DFT results

HSE06 run on CsRbPdSe₂(100) in Imm2, d_slab = 15.3 Å finished: computed band gap = 0.42 eV
r2SCAN+D3(BJ)-ATM run on ZrTaN₃(100) in Pnma, d_slab = 8.6 Å finished: computed band gap = 0.99 eV
PBEsol+DMFT run on half-Heusler ErNiSb in F-43m (remark: 4f levels left out) finished: computed band gap = 0.22 eV
HSE06 run on FeCo3Ni12 in Amm2 finished: computed band gap = 0.00 eV
M05 run on VS₂N₃Cl₂ in P1̄ finished: computed band gap = 2.38 eV
PBEsol run on Nb3In in P4/mmm, (110) surface, 12.0 Å film finished: computed band gap = 0.00 eV [lab value: bulk Nb3In (Pm-3n): band gap = 0 eV (a metal, no gap)]
HSE06 run on 4H-SiC finished: computed band gap = 3.14 eV [lab value: band gap = 3.23 eV (4H, approximate)]
PBEsol run on NiPdGe₂ in Pmn2₁ finished: computed band gap = 0.00 eV